DFT results

Q: What does optB86b-vdW give for TaNb3Ru2 in Amm2?
A: The formation energy referenced to the I4/mmm phases of Ta$_2$Ru and Nb$_2$Ru is -1.569 meV per atom.